Calculated properties

Within r²SCAN on HSE06 geometries, the complex formed by a silicon-for-aluminum substitution and a vacancy on the nitrogen sublattice in 2H-aluminum nitride (net charge -1, electron spin 1/2, roughly Cs local symmetry) is found to have a sum of Al atomic spin populations of 0.63 electrons, a sum of N atomic spin populations of 0.29 electrons and a sum of Si atomic spin populations of 0.08 electrons.
a Re adatom on Rh(100) was studied in RPBE (remark: the same calculation in r2SCAN+rVV10 missed its lab check on barriers; the adatom is metastable, as it's lower once it enters or rearranges the surface), where its lowest hopping diffusion barrier equals 1.519 eV and its exchange-mechanism migration barrier of the adatom at the surface equals 0.469 eV.
the second transition state in the aqueous oxidation of the Si-Si bond of SiH(OSiH3)(SiH3)-SiH3 (a cluster model of silicon's native oxide) by H2O2 with HF (3 further explicit waters, etchant at 1 mol/L, its parts already together, multistep oxidation; at this point: Si-O forms, Si-Si breaks, O-O breaks and 2 H transfers) was studied in ωB97M-V/SMD//B3LYP-D4, where its Si-Si WBO (bond to leaving group) equals 0.73, its intrinsic atomic orbital (IAO) charge on the Si center equals 0.87 e and its IAO-derived partial atomic charge on the Si being displaced equals 0.33 e.
gaseous Ga(NH2)(NHtBu)2 (name: amidobis(tert-butylamido)gallium) was studied in binary-encounter-Bethe (BEB) theory on Hartree-Fock orbitals with an ωB97M-V threshold (remark: not checked against measurements), where its electron-impact total ionization cross section (TICS) at 10 eV equals 0.358 Å², its electron-impact total ionization cross section (TICS) at 12 eV equals 1.05 Å², its electron-impact total ionization cross section (TICS) at 15 eV equals 3.36 Å², its electron-impact total ionization cross section (TICS) at 20 eV equals 9.82 Å², its electron-impact total ionization cross section (TICS) at 30 eV equals 19.7 Å² and its electron-impact total ionization cross section (TICS) at 50 eV equals 28.3 Å².
An O atom (bonded to 4 In; 3.07 Å from the defect) at an O vacancy holding one H (charge +1; as H on metal; the missing O was bonded to 3 In and 1 Ga; nearest metals Ga at 1.9 Å, In at 2.3 Å, In at 2.5 Å, In at 2.8 Å and In at 3.5 Å) in amorphous In-Ga-Zn oxide (In:Ga:Zn = 10:1:1) was studied in LAK on r²SCAN geometries (remark: such values missed their lab check; a learned potential made the glass), where its ¹⁷O quadrupole coupling constant (C_Q) equals 1.76 MHz.
A Zr atom (bonded to 6 O at 1.94 to 2.55 Å; 2.8 Å from the defect's centre; 1.8 Å into the amorphous ZrO2 from the interface) at interstitial H (charge +1; 0.9 Å into the amorphous ZrO2 from the interface) in a stack of a-ZrO$_2$ on a-SiO$_2$ was studied in HSE06 (remark: one small model of the interface; includes a wider rearrangement of the stack), where its ground-state intrinsic atomic orbital (IAO) charge on the zirconium atom equals 1.63 e.
monoclinic (P21/c) Hf0.5Zr0.5O2 with Eu on 18.8% of the cation sites and compensating vacancies on 4.69% of the O sites (stress-free, one quasi-random Hf13Zr13Eu6O61 cell) was studied in r²SCAN+rVV10 (remark: not checked against measurements; the polar phase is strongly distorted; a more distorted form of the stress-free polar phase is lower), where its ΔE vs. Pca2_1 equals -5.0 meV per formula unit.
the aqueous oxidation of the Ge-Ge bond of Ge(OGeH3)3-GeH3 (a cluster model of germanium under its native oxide) by peracetic acid (stepwise oxidation mechanism, 3 additional explicit waters, etchant concentration 1 mol/L) was studied in LC-ωPBE-D3(BJ)/SMD//B3LYP-D4 (remark: this method missed its lab check), where its Gibbs free energy of the reactant complex relative to the separated reactants at 25 °C equals 12.2 kJ/mol, its Gibbs free energy of the intermediate (adduct) relative to the separated reactants at 25 °C equals 36.5 kJ/mol, its free energy of the second transition state (formation of the Ge-O bond, cleavage of the Ge-Ge and O-O bonds and 2 hydrogen transfers) with respect to the isolated reactants at 25 °C equals 127.4 kJ/mol and its free energy of the product complex with respect to the isolated reactants at 25 °C equals -356.5 kJ/mol.
Within r²SCAN-D4/SMD//B3LYP-D4 with no outer waters, the aqueous conversion of [Zn(NO3)3(H2O)3]⁻ (octahedral, singlet, ligand bound by 3 O) to [Zn(NO3)3(H2O)2]⁻ (octahedral, singlet, ligand bound by 4 O) (balanced by liquid water; ligand, in any protonation state: nitrate) (remark: not checked against measurements) is found to have a standard Gibbs free energy change at 25 °C of 0.0 kJ/mol.
A chlorine-for-tellurium substitution in ordered Mg$_{0.75}$Cd$_{0.25}$Te (P-43m) (atomically ordered alloy) was studied in r²SCAN+rVV10, where its no. of unpaired e⁻ (charge +1) equals 0.0, its no. of unpaired e⁻ (charge 0) equals 1 and its no. of unpaired e⁻ (charge -1) equals 0.0.
Within r²SCAN+rVV10, one Nb atom on free-standing monolayer 1T-SnS2 with two S vacancies, one in each face and as close as they can be (where it lands, in a periodic sheet of 46 atoms) is found to have a HOMO energy referenced to vacuum at the atom-bearing face of -5.83 eV and an absolute LUMO level on the vacuum scale, atom side of -4.99 eV.
Within G0W0@ωB97X-D3(BJ)//ωB97X-D3(BJ), gaseous Zr(CF3)Cl3 (name: trichloro(trifluoromethyl)zirconium) (remark: not checked against measurements) is found to have a binding energy of occupied level 1, counted from the highest, with levels of like energy grouped of 11.4 eV, a binding energy of occupied level 2, counted from the highest, with levels of like energy grouped of 12.4 eV, a binding energy of occupied level 3, counted from the highest, with levels of like energy grouped of 12.7 eV, a binding energy of occupied level 4, counted from the highest, with levels of like energy grouped of 13.2 eV, a binding energy of occupied level 5, counted from the highest, with levels of like energy grouped of 13.9 eV and a binding energy of occupied level 6, counted from the highest, with levels of like energy grouped of 15.1 eV.
Within r²SCAN, the complex formed by a magnesium-for-aluminum substitution and hydrogen in an interstitial position in corundum (alumina) (μ$_{tot}$(q = -1) = 1 μB, μ$_{tot}$(q = -2) = 0 μB, q = -1 in a metastable atomic configuration) (remark: one charge is never the lowest (negative U); the pair isn't bound at some charges; this method missed its lab check) is found to have an ε(-1/-2) − E$_v$ of 4.53 eV and an E$_c$ − ε(-1/-2) of 2.62 eV.
A gain peak (mostly the C-H stretch of CH3 bonded to Al and Mo) in the infrared difference spectrum (after less before, reacting groups only, field normal to the surface, 20 cm-1 line width) of the step AlHMe2 → AlMe2* + H* on bare Mo(110) (1.1 nm² cell) was studied in r²SCAN+rVV10 (remark: such values missed their lab check in r2SCAN+rVV10; the product may have lower forms), where its ω$_{harm}$ equals 2716 cm⁻¹.
Within G0W0@ωB97X-D3(BJ)//ωB97X-D3(BJ), gaseous MoCl5(NiPr2) (name: pentachloro(diisopropylamido)molybdenum) (remark: not checked against measurements; spin-contaminated) is found to have a binding energy of occupied level 25, counted from the highest, with levels of like energy grouped of 16.0 eV, a binding energy of occupied level 26, counted from the highest, with levels of like energy grouped of 16.3 eV, a binding energy of occupied level 27, counted from the highest, with levels of like energy grouped of 17.1 eV, a binding energy of occupied level 28, counted from the highest, with levels of like energy grouped of 18.9 eV, a binding energy of occupied level 29, counted from the highest, with levels of like energy grouped of 20.8 eV and a binding energy of occupied level 30, counted from the highest, with levels of like energy grouped of 23.0 eV.
Within r²SCAN on r²SCAN+rVV10 geometries, a free-standing (001) slab of polar orthorhombic (Pca21) Hf$_{0.5}$Zr$_{0.5}$O$_2$ with 6 cation layers (polarization along c, alternating Hf and Zr planes, 1×2 surface cell, 2 × (OH⁻ on +P, H⁺ on −P), 1 Mg on Hf sites and 1 O vacancy per 53 Å² cell, dopants mid-film) (remark: not checked against measurements; the doped film is only metastable; includes a rearrangement of a face) is found to have a Mg dopant solution energy vs. rock-salt MgO taken in and monoclinic HfO$_2$ expelled of 0.835 eV per Mg.